InRbO$_2$ (R-3m); PET-OMAD-S (machine-learned potential); compression modulus 92 GPa
Zn$_2$CuAg (Pmm2); PBEsol; compression modulus 124 GPa
Hg5S3SeTe (R3m); Stillinger-Weber (force field); compression modulus 58 GPa
ordered Sn$_{0.3}$Ge$_{0.6}$Si$_{0.1}$ (R3m); PET-OMat-S (machine-learned potential); compression modulus 50 GPa
Ag2MgSiO4 (C2/m); PBEsol; compression modulus 153 GPa
TaZrB$_4$ (Immm); PET-MAD-S 1.6 (machine-learned potential); compression modulus 214 GPa
IrLaSb (P6$_3$/mmc); PBEsol; compression modulus 98 GPa
GaInHf$_4$N$_2$ (P-6m2); PBEsol; compression modulus 164 GPa
AgY$_2$O$_2$ (I4/mmm); HSE06; compression modulus 79 GPa
Al$_2$Ti$_6$As (P-62m); PET-OMAD-S (machine-learned potential); compression modulus 115 GPa
ZnIn2SSe3 (P1); PBEsol; compression modulus 35 GPa
K$_2$TeS$_2$ (Cmc2$_1$); PBEsol; compression modulus 22 GPa
In$_2$RhMg$_6$ (P-62m); PBEsol; compression modulus 52 GPa
La2CuGaAl6 (P4mm); PET-OMat-S (machine-learned potential); compression modulus 75 GPa
BiYS$_2$Se (P2/m); HSE06+D3(BJ); compression modulus 42 GPa
ZnSrAsH (P3m1); MACE-MPA-0+D3(BJ) (machine-learned potential); compression modulus 50 GPa